compound & symmetry & system & theory & result \\
\hline
NaCl-type HfC(001) & - & 9.3 Å thin film & PBE & average nearest-neighbor distance 2.273 angstrom; vertical distance between the film's topmost and bottommost nuclei 6.977 angstrom; shortest interatomic contact 2.229 angstrom \\
AlInO₃(112̄0) & R3c & 5.1 Å thin film & LDA & average nearest-neighbor distance 1.897 angstrom; vertical distance between the film's topmost and bottommost nuclei 4.298 angstrom; shortest interatomic contact 1.820 angstrom \\
ReSTe & R3m & freestanding sheet, layer count 4 & PBE+D3(BJ) & average nearest-neighbor distance 2.502 angstrom; vertical distance between the top and bottom atoms 23.28 angstrom; average layer-to-layer distance 6.583 angstrom \\
Cu₃Pt₂(101̄1) & R3̄m & 6.9 Å thin film & PBEsol & average nearest-neighbor distance 2.491 angstrom; vertical distance between the film's topmost and bottommost nuclei 5.710 angstrom; shortest interatomic contact 2.440 angstrom \\
CuAgS(100) & Cmcm & 3.9 Å thin film & PBEsol & average nearest-neighbor distance 2.223 angstrom; vertical distance between the film's topmost and bottommost nuclei 3.041 angstrom; shortest interatomic contact 2.156 angstrom \\
w-BN(112̄0) & - & 5.1 Å thin film & LDA & average nearest-neighbor distance 1.454 angstrom; vertical distance between the film's topmost and bottommost nuclei 3.684 angstrom; shortest interatomic contact 1.407 angstrom \\
RbSbF₆(112̄0) & R3̄ & 15.5 Å thin film & r2SCAN & average nearest-neighbor distance 2.023 angstrom; vertical distance between the film's topmost and bottommost nuclei 14.38 angstrom; shortest interatomic contact 1.883 angstrom \\
ZrO2 & P42/nmc & (100) surface, 8.9 Å film & LDA & average nearest-neighbor distance 2.050 angstrom; vertical distance between the film's topmost and bottommost nuclei 7.235 angstrom; shortest interatomic contact 2.004 angstrom \\
α-quartz SiO₂(0001) & - & 9.1 Å thin film & PBEsol & average nearest-neighbor distance 1.595 angstrom; vertical distance between the film's topmost and bottommost nuclei 8.163 angstrom; shortest interatomic contact 1.525 angstrom \\
hcp Hf(112̄0) & P6₃/mmc & 9.6 Å thin film & PBE & average nearest-neighbor distance 3.027 angstrom; vertical distance between the film's topmost and bottommost nuclei 7.717 angstrom; shortest interatomic contact 3.010 angstrom \\
BiTlTe₂(101̄0) & R3̄m & 5.3 Å thin film & PBE & average nearest-neighbor distance 3.031 angstrom; vertical distance between the film's topmost and bottommost nuclei 4.381 angstrom; shortest interatomic contact 2.882 angstrom \\
Co(001) & Fm3̄m & 10.4 Å thin film & PBEsol & average nearest-neighbor distance 2.418 angstrom; vertical distance between the film's topmost and bottommost nuclei 8.572 angstrom; shortest interatomic contact 2.406 angstrom \\